{"formula": "FeNbI6", "sg": "C2", "xc": "r²SCAN+U+rVV10", "crystallographic density D_x [g/cm3]": 5.18, "signed distance to the hull of all other phases (positive above) [meV per atom]": 24}
{"formula": "potassium gallium hydride", "sg": "Pnma", "xc": "r²SCAN", "crystallographic density D_x [g/cm3]": 2.11, "signed distance to the hull of all other phases (positive above) [meV per atom]": -51, "E_coh per atom [eV per atom]": 2.43}
{"formula": "vanadium pentachloride", "sg": "C2/m", "xc": "r²SCAN+D4", "crystallographic density D_x [g/cm3]": 2.59, "signed distance to the hull of all other phases (positive above) [meV per atom]": -13}
{"formula": "BaSrBi", "sg": "I4/mmm", "xc": "r²SCAN+rVV10", "crystallographic density D_x [g/cm3]": 5.71, "signed distance to the hull of all other phases (positive above) [meV per atom]": -14, "E_coh per atom [eV per atom]": 3.25, "Fermi-level density of states [per eV per atom]": 0.21}
{"formula": "AgSbCl", "sg": "P3̄m1", "xc": "r²SCAN+rVV10", "crystallographic density D_x [g/cm3]": 5.18, "signed distance to the hull of all other phases (positive above) [meV per atom]": 97, "E_coh per atom [eV per atom]": 2.82}
{"formula": "Tl3OI", "sg": "R-3m", "xc": "r²SCAN+rVV10", "crystallographic density D_x [g/cm3]": 8.67, "signed distance to the hull of all other phases (positive above) [meV per atom]": 45, "E_coh per atom [eV per atom]": 2.93}
{"formula": "Ta₃Re₂C₃", "sg": "I4/mmm", "xc": "GGA-PBE", "crystallographic density D_x [g/cm3]": 16.15, "signed distance to the hull of all other phases (positive above) [meV per atom]": -46, "E_coh per atom [eV per atom]": 8.45, "Fermi-level density of states [per eV per atom]": 0.23}
{"formula": "Mg3CdS4", "sg": "Cmmm", "xc": "r²SCAN+rVV10", "crystallographic density D_x [g/cm3]": 3.58, "signed distance to the hull of all other phases (positive above) [meV per atom]": 28, "E_coh per atom [eV per atom]": 3.83}